Simulation summary

At the HSE06 level, Al on Ga's site with added F near the interface of amorphous SiO2 on amorphous InGaZnO4 (model 2) (6.4 Å into the amorphous InGaZnO4 from interface 1) (remark: one site in one model; the passivant doesn't stay bonded at the defect; this method missed its lab check) shows an isotropic O-17 hyperfine coupling constant of the atom with the largest spin density, charge state 0 of -44.0 MHz.